DFT results

[r2SCAN+rVV10 with HSE06 band edges] WS2 on BiTeCl (remark: unreliable, as it has next to no gap; this method failed a lab check: barrier for holes): VBM of BiTeCl relative to WS2 = -1.308 eV